PdAuAg4 (C2/m), neutral Au-on-Pd antisite, 36-atom cell, from the pure elements by DFT-LDA (remark: doubtful: it includes the strain energy of another functional's geometry) → defect formation enthalpy ΔH_f -0.05 eV
TaSn2 (I4/mcm), neutral Ta vacancy, 24-atom cell, Sn-rich by PET-MAD-S 1.6 (machine-learned potential) → defect formation enthalpy ΔH_f 1.46 eV
ZrSc3O6 (P2_1/m), neutral O-site vacancy (V(O)) (site 2 of 6), 40-atom simulation cell, with respect to the elemental phases by SevenNet-0 (machine-learned potential) → defect formation enthalpy ΔH_f 7.12 eV
Ti2GeN (R-3m), neutral N-site vacancy (V(N)), 28-atom simulation cell, with respect to the elemental phases by r2SCAN+rVV10 → defect formation enthalpy ΔH_f 4.41 eV
WTa4C2N3 (Cm), neutral antisite N on the C sublattice (N(C)) (site 2 of 2), 30-atom simulation cell, with respect to the elemental phases by PET-MAD-S 1.6 (machine-learned potential) → defect formation enthalpy ΔH_f -1.48 eV
PdPtSn (P31m), neutral Pt-on-Sn antisite (next to 6 Pd and 3 Pt), 27-atom cell, from the pure elements by PET-OMat-S (machine-learned potential) → defect formation enthalpy ΔH_f 1.68 eV
KAs (P2_12_12_1), neutral K-site vacancy (V(K)) (5-fold site), K-rich limit, 32-atom supercell by GGA-PBEsol → defect formation enthalpy ΔH_f 1.48 eV
Al3In4P7 (R3m), neutral O at an interstitial site (O(i)), 42-atom simulation cell, with respect to the elemental phases by GGA-PBEsol → defect formation enthalpy ΔH_f -2.32 eV
Zn3Mg2SSe4 (R3m), neutral S-site vacancy (V(S)), 40-atom simulation cell, with respect to the elemental phases by r2SCAN+D3(BJ) → defect formation enthalpy ΔH_f 4.13 eV
Cu4Hf3Si4 (C2/m), neutral antisite Cu on the Hf sublattice (Cu(Hf)) (6-fold site), 33-atom simulation cell, with respect to the elemental phases by HSE06 hybrid DFT (remark: doubtful: it includes the strain energy of another functional's geometry) → defect formation enthalpy ΔH_f 2.69 eV
In3Zn8Ca3 (C2/m), neutral In-site vacancy (V(In)) (8-fold site), 28-atom simulation cell, with respect to the elemental phases by vdW-DF2 (remark: doubtful: it includes the strain energy of another functional's geometry) → defect formation enthalpy ΔH_f -0.17 eV
MoPdP2 (P6_3/mmc), neutral antisite Pd on the Mo sublattice (Pd(Mo)), 32-atom simulation cell, with respect to the elemental phases by MS0 (remark: doubtful: it includes the strain energy of another functional's geometry) → defect formation enthalpy ΔH_f 1.97 eV